Calculations on polar orthorhombic (Pca21) HfO2 with Sc on 6.25% of the cation sites and H on 3.12% of the anion sites (stress-free, one quasi-random Hf30Sc2O62H2 cell, uniform polarization reversal with the polar and spacer layers swapping roles) with LDA (remark: not checked against measurements; another path to the same state is lower) yield a ferroelectric switching barrier of 144.9 meV per formula unit.
Calculations on Y-substituted polar orthorhombic HfO₂ with Y on 12.5% of cation sites and 3.12% of the O sites vacant to compensate it (film orientation (001), biaxial strain 0%, one Hf₂₈Y₄O₆₂ SQS, switching path: uniform, via tetragonal) with LDA (remark: not checked against measurements; the tetragonal structure is distorted) yield a ferroelectric switching barrier of 34.3 meV per formula unit, a ΔE between final and initial polarization states, E_final − E_initial, with dopants kept on their original sites of 32.5 meV per formula unit and a Ps = ΔP/2 along the c axis of 38.7 μC/cm2.
With PBEsol, we obtain for Er-substituted polar orthorhombic ZrO₂ with Er on 6.25% of cation sites and 1.56% of the O sites vacant to compensate it ((001) layer under equibiaxial strain of +2%, one Zr₃₀Er₂O₆₃ special quasi-random cell, domain-wall-free switching through Pbcm with oxygen displaced across the cation layers) (remark: not checked against measurements) a ferroelectric switching barrier of 142.4 meV per formula unit, a ΔE between final and initial polarization states, E_final − E_initial, with dopants kept on their original sites of 2.8 meV per formula unit and a Ps = ΔP/2 along the c axis of 68.7 μC/cm2.
With PBEsol, we obtain for wurtzite GaN co-doped with Be (12.5% of cation sites) and Ti (12.5% of cation sites) (σ = 0, Ga₃₆Be₆Ti₆N₄₈ SQS (one configuration), lowest path found for P reversal of 48 f.u., no constraint on the path) (remark: not checked against measurements) a ferroelectric switching barrier of 86.4 meV per formula unit.
With HSE06 on r2SCAN+rVV10 geometries, we obtain for (Mg, Hf)-codoped wurtzite AlN (12.5% and 12.5% of cation sites, respectively) with consecutive basal planes filled in turn by the dopants (stress-free Al₃₆Mg₆Hf₆N₄₈ supercell, coherent polarization reversal via the layered hexagonal structure) (remark: not checked against measurements) a ferroelectric switching barrier of 165.4 meV per formula unit.
Calculations on Zn-substituted polar orthorhombic Hf₀.₅Zr₀.₅O₂ with Zn on 3.12% of cation sites and 1.56% of the O sites vacant to compensate it ((001) layer under equibiaxial strain of +2%, one Zr₁₆Hf₁₅ZnO₆₃ special quasi-random cell, domain-wall-free switching through Pbcm with oxygen displaced across the cation layers) with PBEsol (remark: not checked against measurements) yield a ferroelectric switching barrier of 150.2 meV per formula unit, a ΔE between final and initial polarization states, E_final − E_initial, with dopants kept on their original sites of 0.5 meV per formula unit and a Ps = ΔP/2 along the c axis of 69.2 μC/cm2.
Calculations on Sr-substituted polar orthorhombic ZrO₂ with Sr on 6.25% of cation sites and 3.12% of the O sites vacant to compensate it ((111) layer under equibiaxial strain of -2%, one Zr₃₀Sr₂O₆₂ special quasi-random cell, domain-wall-free switching through Pbcm with oxygen displaced across the cation layers) with HSE06 on r2SCAN+rVV10 geometries (remark: not checked against measurements) yield a ferroelectric switching barrier of 134.1 meV per formula unit.
With r²SCAN, we obtain for wurtzite AlN co-doped with Mg (16.7% of cation sites) and Si (16.7% of cation sites) ((0001) layer under equibiaxial strain of -3%, one Al₃₂Mg₈Si₈N₄₈ special quasi-random cell, domain-wall-free polarity inversion through the h-BN-like layered structure) (remark: not checked against measurements) a ferroelectric switching barrier of 639.8 meV per formula unit, a ΔE between final and initial polarization states, E_final − E_initial, with dopants kept on their original sites of 0.7 meV per formula unit and a Ps = ΔP/2 along the c axis of 148.7 μC/cm2.